Computed values

| Formula | Functional | Result |
|---|---|---|
| O monomer on Ta(100) | r2SCAN+rVV10 | minimum adatom–Ta distance at the TS of the lowest-barrier hop 1.96 Å; adatom z coordinate at the saddle point of the easiest hop, with the clean surface's topmost atom at z = 0 1.21 Å; Bader charge at the saddle point for the most favorable hop -1.22 e; magnitude of the Hirshfeld atomic spin population N↑ − N↓ of the adatom at the easiest hop's saddle point 0.00 μB |
| one Na adatom on pristine θ-TaN(0001) with Ta termination | rev-vdW-DF2 | shortest distance to an Ta atom at the most stable adsorption site 3.28 Å; height above the topmost atom of the clean surface at the most stable adsorption site 2.80 Å; Bader charge at the most stable site 0.77 e; adatom local spin magnetic moment, magnitude, by Hirshfeld analysis at the energetically most favorable site 0.00 μB |